First-principles data

Q: What does PBEsol on HSE06 geometries give for a nearest-neighbor Fe_Ga–Mg_Ga pair in β-gallia (charge +1, spin 3/2, on the Ga site with 6 O at a mean 2.00 Å and the Ga site with 6 O at a mean 2.00 Å, about C1 symmetry, nucleus: Fe with 6 O at 1.75 to 1.98 Å, part of the defect and with the most spin) (remark: transition-metal guests' couplings missed their lab check; the ground state is unsure; the orbital term is left out, and may be large)?
A: The isotropic component of the ⁵⁷Fe A tensor is -13.3 MHz and the anisotropic ⁵⁷Fe hyperfine coupling constant b (A∥ = a + 2b) is 0.36 MHz.

Task: estimate the DD-PBE0 on HSE06 geometries result for a nearest-neighbor Fe_Ga–S_N pair in hexagonal gallium(III) nitride (charge 0, spin 2, about Cs symmetry, nucleus: Fe with 3 N at 1.97 to 2.05 Å and 1 S at 2.29 Å, part of the defect and with the most spin) (remark: transition-metal guests' couplings missed their lab check; the orbital term is left out, and may be large).
Answer: isotropic component of the ⁵⁷Fe A tensor -8.30 MHz and anisotropic ⁵⁷Fe hyperfine coupling constant b (A∥ = a + 2b) 5.55 MHz